First-principles data

Ni2OSe (No. 166)
functional: GGA-PBEsol
cell volume per atom: 11.4 Å^3/atom

half-Heusler BiNiSc
functional: r²SCAN
cell volume per atom: 20.1 Å^3/atom